{"formula": "HfTaNb6", "sg": "Amm2, orthorhombic", "xc": "r2SCAN", "elastic constant C44 [GPa]": 36.8, "elastic constant C55 [GPa]": 50.8, "elastic constant C66 [GPa]": 20.9}
{"formula": "LaCF", "sg": "C2/m, monoclinic", "xc": "r2SCAN", "elastic constant C46 [GPa]": 5.5}
{"formula": "CaZr2TeO8", "sg": "Cmmm, orthorhombic", "xc": "r2SCAN", "elastic constant C44 [GPa]": 61.1, "elastic constant C55 [GPa]": 92.2, "elastic constant C66 [GPa]": 41.0}
{"formula": "YAuIn", "sg": "P-62m", "xc": "r2SCAN", "elastic constant C11 [GPa]": 157, "elastic constant C12 [GPa]": 55.8, "elastic constant C13 [GPa]": 78.1, "elastic constant C33 [GPa]": 108, "elastic constant C44 [GPa]": 63.3}
{"formula": "Ni4Ga3Ge", "sg": "R3", "xc": "r2SCAN", "elastic constant C11 [GPa]": 258, "elastic constant C12 [GPa]": 109, "elastic constant C13 [GPa]": 119, "elastic constant C33 [GPa]": 266, "elastic constant C44 [GPa]": 79.1, "elastic constant C14 [GPa]": 5.6}
{"formula": "Sr3SbAs", "sg": "P2_1/c, monoclinic", "xc": "r2SCAN+rVV10", "elastic constant C46 [GPa]": 2.5}
{"formula": "MoNi2Zn", "sg": "P4/mmm, tetragonal", "xc": "r2SCAN", "elastic constant C11 [GPa]": 371, "elastic constant C12 [GPa]": 105, "elastic constant C13 [GPa]": 164, "elastic constant C33 [GPa]": 271, "elastic constant C44 [GPa]": 141, "elastic constant C66 [GPa]": 59.8}
{"formula": "BiFeVO5", "sg": "P-1, triclinic", "xc": "r2SCAN+U", "elastic constant C44 [GPa]": 34.0, "elastic constant C55 [GPa]": 43.0, "elastic constant C66 [GPa]": 29.1, "elastic constant C14 [GPa]": 2.8, "elastic constant C15 [GPa]": 1.3, "elastic constant C16 [GPa]": 11.1}
{"formula": "Ca3Pt4Ga2", "sg": "C2/m", "xc": "r2SCAN", "elastic constant C44 [GPa]": 43.0, "elastic constant C55 [GPa]": 26.6, "elastic constant C66 [GPa]": 27.4, "elastic constant C15 [GPa]": 4.6, "elastic constant C25 [GPa]": 3.6, "elastic constant C35 [GPa]": 10.6}
{"formula": "Na3Mg2SbO6", "sg": "C2/m, monoclinic", "xc": "r2SCAN", "elastic constant C11 [GPa]": 247, "elastic constant C12 [GPa]": 64.8, "elastic constant C13 [GPa]": 37.1, "elastic constant C22 [GPa]": 251, "elastic constant C23 [GPa]": 37.7, "elastic constant C33 [GPa]": 198}
{"formula": "RbLiSO4", "sg": "P2_1/c, monoclinic", "xc": "r2SCAN", "elastic constant C11 [GPa]": 62.0, "elastic constant C12 [GPa]": 25.0, "elastic constant C13 [GPa]": 24.6, "elastic constant C22 [GPa]": 46.2, "elastic constant C23 [GPa]": 24.1, "elastic constant C33 [GPa]": 57.2}
{"formula": "Dy3Cu4Si4", "sg": "Immm", "xc": "r2SCAN", "elastic constant C44 [GPa]": 73.7, "elastic constant C55 [GPa]": 83.8, "elastic constant C66 [GPa]": 102}